| compound | space group | method | density of states N(E) averaged over approximately E_F ± 0.2 eV [states/eV per atom] |
|---|---|---|---|
| Nb4WMo3 | P4/mmm | N12 | 0.650 |